Computed values

Ge2PaZn (P4/mmm) | DFT-r2SCAN | cell volume per atom 19.2 Å³/atom
NaNi16Pd16Si32 (Cm), no spin | DFT-r2SCAN | cell volume per atom 13.6 Å³/atom
Ca2Pd2Ga (C2/c) | DFT-r2SCAN | cell volume per atom 21.3 Å³/atom
Zr12V12C17 (C2/m), no spin | DFT-r2SCAN | cell volume per atom 12.7 Å³/atom
FN11Ta8 (Pm), no spin | DFT-r2SCAN | cell volume per atom 10.1 Å³/atom
La3TlN (Pm-3m) | r2SCAN+rVV10 | cell volume per atom 26.7 Å³/atom
Cu8Ge7N8O8Sn (Cm) | r2SCANh | cell volume per atom 13.5 Å³/atom
Be35O36Tc (Cm) | DFT-r2SCAN | cell volume per atom 7.0 Å³/atom